DFT results

elementary step HCOOH* → COOH* + H* on EtCp-covered Ir(111) (1.2 EtCp nm⁻²), A = 1.61 nm² by rev-vdW-DF2 (remark: this method missed its lab check on clean surfaces' barriers; any barrier to entering the layer is left out) -> energy of the transition state relative to the gas-phase reactant -0.06 eV
InAlP₂:Cd (P-4m2, [Cd] = 6.8×10²⁰ cm⁻³, 6.25% of In sites), atomically ordered alloy, neutral dopants on a regular lattice, r2SCAN cell of the dopant-free crystal, SOC off by TASK on r²SCAN geometries (remark: not checked against measurements) -> Fermi level below the valence band edge 0.201 eV, Fermi level below the conduction band edge 2.741 eV
tetragonal (P42/nmc) Hf0.25Zr0.75O2 with Gd on 12.5% of the cation sites and compensating vacancies on 3.12% of the O sites, stress-free, one quasi-random Zr21Hf7Gd4O62 cell by HSE06 on r²SCAN+rVV10 geometries (remark: not checked against measurements; the polar phase is strongly distorted; a more distorted form of the stress-free polar phase is lower; 4f levels left out) -> highest filled level relative to the polar Pca21 phase's (aligned at the anions) -0.10 eV, lowest empty level relative to the polar Pca21 phase's (aligned at the anions) 0.30 eV
interstitial O near the Ge(001)/Al₂O₃ interface, 0.5 Å into the Ge from interface 2, the lower (001) face of Ge against Al2O3, bonded to 3 Ge at charge 0, bonded to 1 Al + 2 Ge at charge -2 by HSE (remark: one site in one model; the defect moves or rebonds away from this site) -> net spin moment (charge state -1) 1 μB, length of the O atom's shortest bond, to Ge (charge state -1) 1.733 Å, intrinsic atomic orbital (IAO) charge of the O atom (charge state -1) -0.79 e, largest Hirshfeld spin of one atom, on Ge (charge state -1) 0.22 μB
H at an interstitial site in low-density amorphous InGaZnO₄, ρ = 5.53 g cm⁻³, simulation cell of 168 atoms, sample ID 5 by DD-PBE0 + transition-state theory with r²SCAN prefactors (remark: a learned potential made the glass; the activation energy is too high, to judge by measurements) -> log10 of the defect's diffusivity in cm²/s (at 100 °C, Fermi level at the conduction band minimum, with trapping at charge -1) -22.3
amorphous GaZnO_x (Ga/Zn = 2/1), O atom (bonded to 3 Ga; 4.00 Å from the defect) at interstitial H (charge -1; as a hydroxyl; nearest metals Ga at 2.4 Å, Ga at 2.4 Å, Ga at 2.7 Å, Zn at 2.8 Å and Ga at 3.1 Å) by r²SCAN (remark: not checked against measurements; a learned potential made the glass; metals trap two of the electrons; includes a lasting rearrangement of the glass; without the cell's charged background, about 0.2 eV higher per unit of positive charge; with the core hole its sign may differ) -> initial-state O 1s binding-energy shift (relative to its element's mean in the defect-free film) 0.42 eV, initial-state O 1s binding-energy shift (relative to the same atom without the defect) 0.07 eV
bare Si0.5Ge0.5(100), with buckled dimers (p(2×2)), one impact of a neutral 35 eV Ar atom, incident along the normal, on a line that passes 0.80 Å from Ge at the top and 1.81 Å from Ge 1.5 Å below the top, slab at 0 K, depths below the host's highest atom, negative above it by r²SCAN molecular dynamics (remark: one trajectory, not a mean) -> gain in potential energy (at 1 fs) 0.01 eV, gain in potential energy (at 6 fs) 0.13 eV, gain in potential energy (at 11 fs) 0.87 eV, gain in potential energy (at 16.2 fs) 3.83 eV, gain in potential energy (at 21.8 fs) 13.52 eV, gain in potential energy (at 23.1 fs) 15.63 eV
4H-SiC in P63mc, As on Si's site next to P on C's site, on the hexagonal site of C and the quasi-cubic site of Si, net spin 1 μB at charge +1 and 0 μB at charge 0 by r²SCAN (remark: one charge is never the lowest (negative U); the same atoms are lower as another defect; such energies were too low in their lab check) -> vertical emission energy if radiative (electron capture at charge +1) 0.05 eV, vertical photoionization energy (electron release from charge 0) 1.18 eV, vertical emission energy if radiative (hole capture at charge 0) 1.43 eV, vertical photoionization energy (hole release from charge +1) 2.56 eV